DFT results

formula & system & method & remark & O–H bond length [angstrom] & shortest O–Zn bond [angstrom] & distance from O to its farthest bonded Zn neighbor [angstrom] & H···A hydrogen-bond length (accepted from O) [angstrom] \\
\hline
hydroxylated wurtzite ZnO(0001) with a bridging OH density of 5.6 × 10¹⁴ cm⁻² & surface O atom (bonded to H and 2 Zn; accepting an H bond from O; 0.2 Å above the adsorbate-free surface's top heavy atom) beside intact adsorbed H2O, adsorbed at an areal density of 0.92/nm² & r2SCAN+rVV10 & the slab has an unscreened polarization field; a bond of the surface opens & 0.96 & 2.05 & 2.16 & 1.66 \\